According to transition-state theory on optB88-vdW//r2SCAN+rVV10, the reaction [CH3O]* + Ru(tmm)(CO)3 → [CH3O]Ru(tmm)(CO)2* + CO (Ru(tmm)(CO)3 = tricarbonyl(trimethylenemethane)ruthenium) at a full inhibitor layer of trimethoxy(phenyl)silane (bound by SiPh(OMe)3 → SiC8H11O2* + CH3O*; 1.1 per nm²) on bare TiN(100) surface (1.78 nm² supercell, gas pressure 10 Pa) (remark: not checked against measurements; from a constrained structure, not a true saddle; with estimated vibrations) has an Arrhenius Ea of the reaction from the adsorbed state at 250 °C of 1.94 eV, a log k (base 10, k in s⁻¹) for the surface reaction from the adsorbed state at 250 °C of -5.6, a log10 of the backward rate constant (s⁻¹) at 250 °C of 2.6 and a lg of the reactive collision probability at the surface at 250 °C of -16.0. According to transition-state theory on r2SCAN+rVV10, the reaction Ru(EtCp)2 → C14H17Ru* + H* (by C-H scission, on the surface's metal atoms; Ru(EtCp)2 = bis(ethylcyclopentadienyl)ruthenium) at a full inhibitor layer of (dimethylamino)trimethylsilane (bound by SiMe3(NMe2) → SiC3H9* + C2H6N*; 1.1 per nm²) on molybdenum (110) surface with an ordered (2×1) oxygen adlayer in three-fold hollows at half-monolayer coverage (1.82 nm² supercell, gas pressure 10 Pa) (remark: not checked against measurements; an unconfirmed saddle; the inhibitors move aside, over an unknown barrier; with estimated vibrations) has an Arrhenius Ea of the reaction from the adsorbed state at 250 °C of 1.13 eV, a log10 of the forward prefactor in s⁻¹ at 250 °C, with the adsorbed state as the initial state of 13.5, a log k (base 10, k in s⁻¹) for the surface reaction from the adsorbed state at 250 °C of 2.6, a log10 of the backward rate constant (s⁻¹) at 250 °C of 10.0 and a lg of the reactive collision probability at the surface at 250 °C of -7.9. At the transition-state theory on rev-vdW-DF2//r2SCAN+rVV10 level, the reaction O-H* + Hf(NEtMe)4 → O-Hf(NEtMe)3* + HNEtMe (Hf(NEtMe)4 = tetrakis(ethylmethylamido)hafnium) on hydroxylated monoclinic HfO2(-111), with 2.3 terminal OH and 2.3 bridging OH per nm² (1.31 nm² cell, gas at 10 Pa) (remark: this method missed its lab check on sticking probabilities) shows an Arrhenius Ea of the reaction from the adsorbed state at 250 °C of 0.11 eV, a log k (base 10, k in s⁻¹) for the surface reaction from the adsorbed state at 250 °C of 11.1, a log10 of the backward rate constant (s⁻¹) at 250 °C of 4.9 and a lg of the reactive collision probability at the surface at 250 °C of 0.0. According to transition-state theory on r2SCAN+rVV10, the reaction Ru(acac)(CO)2* + H2 → RuH(CO)2* + Hacac on amorphous Si3N4 with 4.3 NH2 and 4.3 NH per nm², carrying the product of N-H* + Ru(acac)2(CO)2 → N-Ru(acac)(CO)2* + Hacac (2.33 nm² supercell, gas pressure 10 Pa) (remark: not checked against measurements; its edge-sharing tetrahedra may be unusually reactive; one patch of a glass that a learned potential made; the precursor's own reaction is doubtful; the slab has a lower form) has an Arrhenius Ea of the reaction from the adsorbed state at 250 °C of 0.93 eV, a log10 of the forward prefactor in s⁻¹ at 250 °C, with the adsorbed state as the initial state of 12.5, a log k (base 10, k in s⁻¹) for the surface reaction from the adsorbed state at 250 °C of 3.5, a log10 of the backward rate constant (s⁻¹) at 250 °C of 8.5 and a lg of the reactive collision probability at the surface at 250 °C of -8.3. At the transition-state theory on rev-vdW-DF2//r2SCAN+rVV10 level, the reaction [C6H5N]H* + Zr(NMe2)4 → [C6H5N]Zr(NMe2)3* + HNMe2 (Zr(NMe2)4 = tetrakis(dimethylamido)zirconium) at a full inhibitor layer of aniline (bound by aniline → C6H6N* + ½ H2; 2.7 per nm²) on clean W(110) surface (1.48 nm² supercell, gas pressure 10 Pa) (remark: not checked against measurements; with estimated vibrations) shows an Arrhenius Ea of the reaction from the adsorbed state at 250 °C of 0.84 eV, a log k (base 10, k in s⁻¹) for the surface reaction from the adsorbed state at 250 °C of -0.1, a log10 of the backward rate constant (s⁻¹) at 250 °C of 3.9 and a lg of the reactive collision probability at the surface at 250 °C of -12.0. According to transition-state theory on optB88-vdW//r2SCAN+rVV10, the reaction Si-H* + NiCp2 → Si-Ni(C5H5)* + CpH (NiCp2 = bis(cyclopentadienyl)nickel) on Si(100)-(2×1) with two H per dimer, one on each dimer atom (1.18 nm² supercell, gas pressure 10 Pa) (remark: r2SCAN+rVV10 missed its lab check on sticking probabilities; a spin crossing wasn't calculated; its electronic state is in doubt) has an Arrhenius Ea of the reaction from the adsorbed state at 250 °C of 0.69 eV, a log k (base 10, k in s⁻¹) for the surface reaction from the adsorbed state at 250 °C of 4.7, a log10 of the backward rate constant (s⁻¹) at 250 °C of 8.4 and a lg of the reactive collision probability at the surface at 250 °C of -6.2. According to transition-state theory on ωB97M-V//r2SCAN+rVV10, the reaction [C7H17NO2Si]H* + Ru(EtCp)2 → [C7H17NO2Si]Ru(EtCp)* + EtCpH (Ru(EtCp)2 = bis(ethylcyclopentadienyl)ruthenium) at a full inhibitor layer of (3-aminopropyl)triethoxysilane (bound by APTES + H* → SiC7H18NO2* + C2H6O; 0.7 per nm²) on methylated amorphous SiO2 (a model of SiOCH), with 2.8 Si-CH3 and 1.4 OH per nm² (1.45 nm² cell, gas at 10 Pa) (remark: not checked against measurements; an unconfirmed saddle; one patch of a glass that a learned potential made; the slab may have a lower form; with estimated vibrations) has an Arrhenius Ea of the reaction from the adsorbed state at 250 °C of 2.64 eV, a log k (base 10, k in s⁻¹) for the surface reaction from the adsorbed state at 250 °C of -12.3 and a lg of the reactive collision probability at the surface at 250 °C of -23.0. At the transition-state theory on rev-vdW-DF2//r2SCAN+rVV10 level, the reaction MoF6 → MoF5* + F* on Ru(0001), with a full layer of H in fcc hollows (1.01 nm² cell, gas at 10 Pa) (remark: this method missed its lab check on sticking probabilities; a structure isn't fully relaxed; another reaction may be faster; the saddle may be that of another motion) shows an Arrhenius Ea of the reaction from the adsorbed state at 250 °C of 1.71 eV, a log k (base 10, k in s⁻¹) for the surface reaction from the adsorbed state at 250 °C of -3.2 and a log10 of the forward turnover frequency in s⁻¹ at 250 °C, neglecting the reverse reaction of -10.5. At the transition-state theory on r2SCAN+rVV10 level, the reaction TiBr4 → TiBr3* + Br* at a full inhibitor layer of aniline (bound by aniline → C6H6N* + ½ H2; 5.4 per nm²) on clean Cu(111) surface (1.48 nm² supercell, gas pressure 10 Pa) (remark: not checked against measurements; a surface atom is drawn up, over an unknown barrier; from a constrained structure, not a true saddle; the inhibitors move aside, over an unknown barrier; the top may be a constrained point on the way into the layer; the top of the way in, as none of the reaction's own was located; with estimated vibrations) shows an Arrhenius Ea of the reaction from the adsorbed state at 400 °C of 2.75 eV, a log10 of the forward prefactor in s⁻¹ at 400 °C, with the adsorbed state as the initial state of 13.1, a log k (base 10, k in s⁻¹) for the surface reaction from the adsorbed state at 400 °C of -7.5 and a log10 of the forward turnover frequency in s⁻¹ at 400 °C, neglecting the reverse reaction of -18.3. According to transition-state theory on r2SCAN+rVV10, the reaction Ru(EtCp)2 → C14H17Ru* + H* (by C-H scission; Ru(EtCp)2 = bis(ethylcyclopentadienyl)ruthenium) at a full inhibitor layer of (dimethylamino)trimethylsilane (bound by SiMe3(NMe2) → SiC5H14N* + ½ H2; 1.9 per nm²) on clean Ir(111) surface (1.59 nm² supercell, gas pressure 10 Pa) (remark: not checked against measurements; with estimated vibrations) has an Arrhenius Ea of the reaction from the adsorbed state at 250 °C of 1.24 eV, a log10 of the forward prefactor in s⁻¹ at 250 °C, with the adsorbed state as the initial state of 12.1, a log k (base 10, k in s⁻¹) for the surface reaction from the adsorbed state at 250 °C of 0.1, a log10 of the backward rate constant (s⁻¹) at 250 °C of 6.5 and a lg of the reactive collision probability at the surface at 250 °C of -10.6. At the transition-state theory on r2SCAN+rVV10 level, the reaction Ru(CO)3(C4H5)* + H2 → Ru(CO)2(C4H5)(H2)* + CO on wurtzite CoO(0001) with 5.7 bridging OH per nm² (a model of cobalt's native oxide), carrying the product of Ru(tmm)(CO)3 → C7H5O3Ru* + H* (by C-H scission, and then H2O leaves to the gas, taking the surface's OH with it) (1.40 nm² cell, gas at 10 Pa) (remark: not checked against measurements; a lower path may exist; the precursor's own reaction is doubtful) shows an Arrhenius Ea of the reaction from the adsorbed state at 250 °C of 1.86 eV, a log10 of the forward prefactor in s⁻¹ at 250 °C, with the adsorbed state as the initial state of 11.1, a log k (base 10, k in s⁻¹) for the surface reaction from the adsorbed state at 250 °C of -6.8, a log10 of the backward rate constant (s⁻¹) at 250 °C of 8.4 and a lg of the reactive collision probability at the surface at 250 °C of -17.9. At the transition-state theory on optB88-vdW//r2SCAN+rVV10 level, the reaction Ru(EtCp)* + H2 → RuH* + EtCpH on AlN(0001), with NH2 on three in four of the top Al atoms and NH3 on the rest, carrying the product of N-H* + Ru(EtCp)(dmpd) → N-Ru(EtCp)* + Hdmpd (1.00 nm² supercell, gas pressure 10 Pa) (remark: not checked against measurements; a lower path may exist; a structure isn't fully relaxed; the polar slab has an unscreened field; the precursor's own reaction is doubtful; the saddle covers only part of the step; the saddle may be that of another motion) shows an Arrhenius Ea of the reaction from the adsorbed state at 250 °C of 1.97 eV, a log k (base 10, k in s⁻¹) for the surface reaction from the adsorbed state at 250 °C of -7.1, a log10 of the backward rate constant (s⁻¹) at 250 °C of 7.1 and a log10 of the forward turnover frequency in s⁻¹ at 250 °C, neglecting the reverse reaction of -13.1. According to transition-state theory on rev-vdW-DF2//r2SCAN+rVV10, the reaction Ru(PhEt)(Et-chd) → Ru(PhEt)* + Et-chd (Ru(PhEt)(Et-chd) = (1-ethyl-1,4-cyclohexadiene)(ethylbenzene)ruthenium) on a-MoO₃ surface (4.1 OH nm⁻²) representing the native oxide of molybdenum (1.46 nm² supercell, gas pressure 10 Pa) (remark: this method missed its lab check on sticking probabilities; a lower path may exist; an upper limit; from a constrained structure, not a true saddle; its electronic state is in doubt; one patch of a glass that a learned potential made; with estimated vibrations) has an Arrhenius Ea of the reaction from the adsorbed state at 250 °C of 1.08 eV, a log k (base 10, k in s⁻¹) for the surface reaction from the adsorbed state at 250 °C of 2.7 and a lg of the reactive collision probability at the surface at 250 °C of -0.5. At the transition-state theory on rev-vdW-DF2//r2SCAN+rVV10 level, the reaction hexyne → C6H9* + H* (by C-H scission, on the surface's metal atoms; hexyne = 3-hexyne) on bare cubic TaN(100), distorted (1.54 nm² cell, gas at 10 Pa) (remark: this method missed its lab check on sticking probabilities; a structure isn't fully relaxed; its electronic state is in doubt; the ideal slab's distortion is peculiar to this cell) shows an Arrhenius Ea of the reaction from the adsorbed state at 250 °C of 1.03 eV, a log k (base 10, k in s⁻¹) for the surface reaction from the adsorbed state at 250 °C of 2.0, a log10 of the backward rate constant (s⁻¹) at 250 °C of -1.8 and a lg of the reactive collision probability at the surface at 250 °C of 0.0.